the reaction SiCl2N(CH3)2* → N(CH3)2* + SiCl2* on Si-terminated PtSi(011) (axes b < a < c) / rev-vdW-DF2 (remark: this method missed its lab check) / activation energy (E$_a$) relative to the adsorbed reactant state 0.67 eV
Al(N(CH$_3$)$_2$)(acac)* dissociation into Al(acac)* and N(CH$_3$)$_2$* on Al/Ni-terminated NiAl(110), acac: acetylacetonate / RPBE//rev-vdW-DF2 / activation energy (E$_a$) relative to the adsorbed reactant state 0.91 eV